Calculated properties

According to PBEsol, the band of the Mo-O stretch of O bonded to Hf and Mo (one mode per cell) at the reacting site after the step MoCl5 → MoCl4* + Cl* on clean (-111) facet of m-HfO2 (in-plane cell area of 1.3 nm²) (remark: not checked against measurements; the product may have lower forms) has an integrated IR absorption intensity per cell, polarised along the surface normal of 47 km/mol.
According to r2SCAN, an In atom (bonded to 5 O and 1 H; to 6 O without the defect; 2.30 Å from the defect) at an O vacancy holding one H (charge +1; as H on metal; the missing O was bonded to 4 In; nearest metals In at 2.0 Å, In at 2.2 Å, In at 2.3 Å, In at 2.6 Å and In at 3.6 Å) in amorphous In-Ga-O with In:Ga = 2:1 (remark: such values missed their lab check, which had only other elements; a learned potential made the glass) has a nuclear quadrupole interaction constant C_Q(¹¹⁵In) of 157 MHz and a η (EFG) of 0.86.